compound & space group & system & theory & result \\
\hline
(10-10) Ti3O surface & No. 163 & terminated by Ti4O over Ti4O2 & r²SCAN & displacement of surface titanium atoms away from the middle of the slab -0.09 angstrom; displacement of surface oxygen atoms away from the middle of the slab -0.07 angstrom \\
MgHg3S4 & P-43m & (100) surface, ending in half a plane of Hg over 2 S & r2SCAN+rVV10 & displacement of surface mercury atoms away from the middle of the slab -1.22 angstrom \\
LaPt2B & P6222 & (10-10) surface, ending in half a plane of LaB over 2 Pt & r²SCAN & displacement of surface lanthanum atoms away from the middle of the slab -0.13 angstrom; displacement of surface boron atoms away from the middle of the slab -0.19 angstrom \\
Ca5Sb3 & P63/mcm & (10-11) surface, ending in half a plane of Ca over Sb & r2SCAN+rVV10 & displacement of surface calcium atoms away from the middle of the slab -0.45 angstrom \\
(11-1) CuZn2(AsO4)2 surface & No. 2 & terminated by O over O and ZnO & r²SCAN & displacement of surface oxygen atoms away from the middle of the slab 0.04 angstrom \\
(331) antifluorite rubidium(I) oxide surface & - & terminated by Rb over O & r2SCAN+rVV10 & displacement of surface rubidium atoms away from the middle of the slab 0.04 angstrom \\
(0001) BaMg2Bi2 surface & No. 164 & terminated by Mg over Bi & r2SCAN+rVV10 & displacement of surface magnesium atoms away from the middle of the slab -0.24 angstrom \\
SrAg2SnSe2S2 & C2 & (10-1) surface, ending in SeS over Ag & r2SCAN+rVV10 & displacement of surface sulfur atoms away from the middle of the slab 0.03 angstrom; displacement of surface selenium atoms away from the middle of the slab 0.10 angstrom \\
(131) Mg5NiO6 surface & No. 12 & terminated by Mg5NiO6 over Mg5NiO6 & r2SCAN+U & displacement of surface oxygen atoms away from the middle of the slab 0.02 angstrom; displacement of surface magnesium atoms away from the middle of the slab -0.02 angstrom; displacement of surface nickel atoms away from the middle of the slab -0.05 angstrom \\
(001) germanium disulphide surface & No. 137 & terminated by S over Ge & r2SCAN+rVV10 & displacement of surface sulfur atoms away from the middle of the slab 0.00 angstrom \\
(110) CaZrSiO5 surface & No. 15 & terminated by O over CaSiO, O and O & r²SCAN & displacement of surface oxygen atoms away from the middle of the slab -0.17 angstrom \\
(0001) dihafnium sulfide surface & No. 164 & terminated by half a layer of S over Hf & r²SCAN & displacement of surface sulfur atoms away from the middle of the slab -0.07 angstrom \\
(100) KAu(SO4)2 surface & No. 15 & terminated by O over S, O and O & r²SCAN & displacement of surface oxygen atoms away from the middle of the slab -0.13 angstrom \\
(10-12) zinc telluride surface & No. 181 & terminated by ZnTe over ZnTe and ZnTe & r2SCAN+rVV10 & displacement of surface zinc atoms away from the middle of the slab -0.98 angstrom; displacement of surface tellurium atoms away from the middle of the slab 0.24 angstrom \\
CaAg2GeS4 & I-42m & (100) surface, ending in 2 S over CaAg2Ge & r²SCAN & displacement of surface sulfur atoms away from the middle of the slab 0.03 angstrom \\
Te2SO7 & Pmn21 & (100) surface, ending in O over Te & r2SCAN+rVV10 & displacement of surface oxygen atoms away from the middle of the slab 0.11 angstrom \\
Co23B6 & Fm-3m & (111) surface, ending in 3 Co over 3 Co and 3 B & r²SCAN & displacement of surface cobalt atoms away from the middle of the slab -0.10 angstrom \\
(001) RhSn2 surface & No. 64 & terminated by half a layer of Sn over Sn & r²SCAN & displacement of surface tin atoms away from the middle of the slab -0.16 angstrom \\
TaNb2Mn3 & P4/mmm & (100) surface, ending in half a plane of Mn over TaNb2 & r²SCAN & displacement of surface manganese atoms away from the middle of the slab -0.28 angstrom \\
(111) ScRu2Al surface & No. 123 & terminated by ScRu2Al over ScRu2Al & r²SCAN & displacement of surface ruthenium atoms away from the middle of the slab -0.12 angstrom; displacement of surface scandium atoms away from the middle of the slab 0.15 angstrom; displacement of surface aluminum atoms away from the middle of the slab 0.00 angstrom \\
(10-12) AlSiSe3 surface & No. 162 & terminated by half a layer of Se over half a layer of Se, AlSi, half a layer of Se and 2 Se & r2SCAN+rVV10 & displacement of surface selenium atoms away from the middle of the slab -0.06 angstrom \\
TlSe-type InGaTe2 & I4/mcm & (101) surface, ending in Te over InGa & r2SCAN+rVV10 & displacement of surface tellurium atoms away from the middle of the slab 0.32 angstrom \\
(010) Rb4P2S6·6H2O surface & No. 14 & terminated by RbO over SH2 & r²SCAN & displacement of surface oxygen atoms away from the middle of the slab 0.34 angstrom; displacement of surface rubidium atoms away from the middle of the slab -0.42 angstrom \\
Ba3HfSn2O9 & P-3m1 & (10-10) surface, ending in half a plane of O over BaSnO, 2 O and BaHfO & r²SCAN & displacement of surface oxygen atoms away from the middle of the slab 0.45 angstrom \\
(0001) NASICON-type BaTi4(PO4)6 surface & - & terminated by Ti over 3 O & r²SCAN & displacement of surface titanium atoms away from the middle of the slab -0.49 angstrom \\
(001) BaSr3Ir surface & No. 4 & terminated by BaSr over Ir & r2SCAN+rVV10 & displacement of surface strontium atoms away from the middle of the slab 0.00 angstrom; displacement of surface barium atoms away from the middle of the slab 0.10 angstrom \\
(001) Ba4Sc3O10 surface & No. 139 & terminated by O over Ba & r²SCAN & displacement of surface oxygen atoms away from the middle of the slab -0.01 angstrom \\
(001) orthorhombic osmium diboride surface & - & terminated by Os over 2 B & r²SCAN & displacement of surface osmium atoms away from the middle of the slab -0.12 angstrom \\
(100) aluminium surface & No. 229 & terminated by Al over Al & r²SCAN & displacement of surface aluminum atoms away from the middle of the slab 0.04 angstrom \\
sulvanite-type Cu3VTe4 & P-43m & (100) surface, ending in half a plane of Cu over 2 Te & r2SCAN+rVV10 & displacement of surface copper atoms away from the middle of the slab -0.36 angstrom \\
rock-salt YbS & Fm-3m & (110) surface, ending in half a plane of YbS over YbS & r²SCAN & displacement of surface ytterbium atoms away from the middle of the slab -0.18 angstrom; displacement of surface sulfur atoms away from the middle of the slab 0.01 angstrom \\
Tm3Ir & Pnma & (001) surface, ending in 2 Tm over Tm & r²SCAN & displacement of surface thulium atoms away from the middle of the slab -0.05 angstrom \\